formula	case	method	remark	ΔE_B(Hf 4f7/2) relative to the substrate line [eV]
hydroxylated m-HfO2(-111) with terminal and bridging OH coverages of 2.3 and 2.3 nm⁻²	surface Hf atom (bonded to 6 O, and to O of the adsorbate; 1.6 Å below the adsorbate-free surface's top heavy atom; one of 2 alike) beside the adsorbed product of the step O-H* + Hf(OiPr)4 → O-Hf(OiPr)3* + iPrOH, surface coverage 0.76 nm⁻²	HSE06 ΔSCF on r2SCAN+rVV10 geometries	its lab check passed, but had no case like this; the product may have lower forms; less sure for a transition metal in a compound	0.17